| compound | space group | case | functional | result |
|---|---|---|---|---|
| RuPd2Pt2 | R-3m | 99Ru Mössbauer spectrum | DFT (r2SCAN) | chemical isomer shift of Ru relative to ruthenium metal -0.22 mm/s; quadrupolar coupling constant at the Ru nucleus 0.18 mm/s; EFG Vzz (Ru) 2.35 ×10²¹ V/m²; EFG asymmetry parameter η at the Ru site 0.00 |
| ScV2 | I4/mmm | - | DFT (r2SCAN) | largest local spin moment inside an integration sphere 1.50 Bohr magnetons |
| Ba₂Ag₄Ga₃Ge | P4̄m2 | - | DFT (r2SCAN) | calculated electronic band gap 0.00 eV |
| (H3O)Cl·5H2O | Pbcm | - | r²SCAN+rVV10 shifted to the HSE06 gap | n∞ 1.49; high-frequency relative permittivity 2.21; 589 nm refractive index 1.50; birefringence in the long-wavelength limit 0.046; birefringence (λ = 589 nm) 0.048; Vd 67 |
| CuAuAl₂Te₄ | I4̄ | - | r²SCAN+rVV10 | ∂Eg/∂p 96.4 meV/GPa; calculated derivative of the band gap with respect to ln V -5.67 eV; calculated direct band gap deformation potential ∂Eg,dir/∂ln V -5.67 eV; bulk modulus B 58.8 GPa |
| LaPtAgAl₅ | Imm2 | - | DFT (r2SCAN) | La 5d electron count per atom (filled states) 2.2; normalized first moment of the occupied La 5d projected density of states about EF -2.54 eV; La 4f electron count per atom (filled states) 0.2; normalized first moment of the occupied La 4f projected density of states about EF -1.60 eV; Pt 5d electron count per atom (filled states) 9.0; normalized first moment of the occupied Pt 5d projected density of states about EF -4.57 eV |
| BaMg2RhIn | P4/mmm | - | DFT (r2SCAN) | absolute value of the nuclear quadrupole coupling constant of magnesium 16.9 MHz; frequency of the uppermost Mg NQR line 5.03 MHz; EFG Vzz (Rh) -2.85 ×10²¹ V/m²; EFG asymmetry parameter η at the Rh site 0.00; EFG Vzz (In) -28.4 ×10²¹ V/m²; EFG asymmetry parameter η at the In site 0.00 |
| K2AcIrO6 | C2/m | - | hybrid DFT (HSE06) | magnitude of the largest Ir magnetic moment within atomic spheres 0.79 Bohr magnetons; magnitude of the largest O magnetic moment within atomic spheres 0.21 Bohr magnetons |